Computed values

| crystal | symmetry | case | theory | result | observed |
|---|---|---|---|---|---|
| L12 ZrRh3 | - | - | DFT (r2SCAN) | density 10.95 g/cm³; energy above competing phases -113 meV/atom; cohesive energy 6.24 eV/atom; states at Fermi level 0.81 per eV per atom | - |
| Ca4P2Te | I-42d | - | DFT (r2SCAN) | density 3.22 g/cm³; cohesive energy 3.98 eV/atom | - |
| Ti2TaVN6 | C2/m | - | DFT (r2SCAN) | density 5.27 g/cm³; energy above competing phases 91 meV/atom; cohesive energy 6.39 eV/atom | - |
| YBe[BO3(OH)](OH) | P21 | - | r2SCAN+rVV10 | density 3.86 g/cm³; energy above competing phases 108 meV/atom; cohesive energy 5.88 eV/atom | - |
| Ba2Ni2TeIO12 | C2 | - | r2SCAN+U | density 5.29 g/cm³ | - |
| Sr2IrO3 | Immm | - | DFT (r2SCAN) | density 7.59 g/cm³; energy above competing phases 97 meV/atom; cohesive energy 5.40 eV/atom; states at Fermi level 0.25 per eV per atom | - |
| Ti2VO5 | Cc | - | r2SCAN+U | density 4.41 g/cm³; energy above competing phases 29 meV/atom | - |
| SnSF2 | P21/m | - | r2SCAN+rVV10 | density 4.47 g/cm³; cohesive energy 3.86 eV/atom | - |
| Mg6As | Pmmn | - | DFT (r2SCAN) | density 2.28 g/cm³; energy above competing phases 46 meV/atom; cohesive energy 2.11 eV/atom; states at Fermi level 0.31 per eV per atom | - |
| LiYVO4 | P-421m | - | r2SCAN+U | density 4.52 g/cm³; energy above competing phases 44 meV/atom | - |
| cinnabar-type HgSe | P3221 | - | r2SCAN+rVV10 | density 8.89 g/cm³; energy above competing phases -157 meV/atom; cohesive energy 1.98 eV/atom | HgSe (F-43m): density = 8.25 g/cm³ (300 K), cohesive energy = 1.82 eV per atom (298 K) |
| LaGaO2 | P21 | - | DFT (r2SCAN) | density 6.03 g/cm³; energy above competing phases 65 meV/atom; cohesive energy 5.83 eV/atom; states at Fermi level 0.08 per eV per atom | - |
| FeOF | P-6m2 | - | r2SCAN+U | density 4.08 g/cm³ | FeOF (rutile, P42/mnm): density = 4.58 g/cm³ (X-ray density, X-ray cell) |
| RbNbO3 | P-1 | - | DFT (r2SCAN) | density 4.30 g/cm³; energy above competing phases -59 meV/atom; cohesive energy 5.87 eV/atom | - |
| Ta9Os15Al8 | F-43m | - | DFT (r2SCAN) | density 16.28 g/cm³; cohesive energy 7.53 eV/atom; states at Fermi level 0.029 per eV per atom | - |
| ordered Ta0.5Nb0.5GaAs3 | Cm | spin-restricted | r2SCAN+rVV10 | density 6.85 g/cm³; cohesive energy 4.26 eV/atom; states at Fermi level 0.162 per eV per atom | - |
| TiTa4Se2S6 | P63/mmc | - | r2SCAN+rVV10 | density 7.79 g/cm³; energy above competing phases -5 meV/atom; cohesive energy 6.10 eV/atom; states at Fermi level 0.29 per eV per atom | - |
| Co3Ag3Sb4 | Pm | - | r2SCAN+rVV10 | density 9.24 g/cm³; energy above competing phases 94 meV/atom; cohesive energy 3.55 eV/atom; states at Fermi level 0.43 per eV per atom | - |
| ZnSi3P2 | C2 | - | LAK | density 2.96 g/cm³; energy above competing phases 20 meV/atom | - |
| HoNiPb5 | Pmma | - | DFT (r2SCAN) | density 10.89 g/cm³; energy above competing phases 165 meV/atom; states at Fermi level 0.46 per eV per atom | - |
| BaInAlSi | Pmc21 | - | DFT (r2SCAN) | density 4.66 g/cm³; energy above competing phases 37 meV/atom; cohesive energy 3.61 eV/atom; states at Fermi level 0.06 per eV per atom | - |
| α-SnO | - | spin-restricted | DFT (r2SCAN) | density 6.25 g/cm³; cohesive energy 4.41 eV/atom | SnO (P4/nmm): cohesive energy = 837.1 kJ/mol (standard enthalpy of atomisation at 298 K); SnO (tetragonal, P4/nmm): density = 6.45 g/cm³ (298 K) |
| HfTi3O5 | Cm | - | r2SCAN+U | density 6.51 g/cm³; energy above competing phases 128 meV/atom | - |
| ScGaSb2 | Pnma | - | r2SCAN+rVV10 | density 5.72 g/cm³; energy above competing phases 217 meV/atom; cohesive energy 3.66 eV/atom; states at Fermi level 0.20 per eV per atom | - |
| Mn3TiN3 | Pm-3m | - | DFT (r2SCAN) | density 5.89 g/cm³; energy above competing phases 60 meV/atom; cohesive energy 5.02 eV/atom; states at Fermi level 0.39 per eV per atom | - |
| Ac2O2Se | P63/mmc | - | r2SCAN+rVV10 | density 8.18 g/cm³; energy above competing phases 25 meV/atom; cohesive energy 6.60 eV/atom | - |
| Ag4RuO5 | P-1 | - | DFT (r2SCAN) | density 7.50 g/cm³; energy above competing phases 16 meV/atom | - |
| Sr2PbTe3 | Immm | - | r2SCAN+rVV10 | density 5.85 g/cm³; energy above competing phases 14 meV/atom; cohesive energy 3.93 eV/atom | - |
| MnFe2IrO6 | R32 | - | r2SCAN+U | density 7.17 g/cm³; energy above competing phases 109 meV/atom; states at Fermi level 0.28 per eV per atom | - |
| CaHgPoTe | R3m | spin-restricted | r2SCAN+rVV10 | density 7.58 g/cm³; cohesive energy 2.73 eV/atom; states at Fermi level 0.095 per eV per atom | - |
| Bi2O3 | R3 | - | DFT (r2SCAN) | density 7.42 g/cm³; cohesive energy 3.74 eV/atom | Bi2O3 (monoclinic, P21/c): density = 9.04 g/cm³, cohesive energy = 3.573 eV per atom (0 K) |
| Cu2ZnNiO5 | Pna21 | - | r2SCAN+U | density 6.11 g/cm³; energy above competing phases 11 meV/atom | - |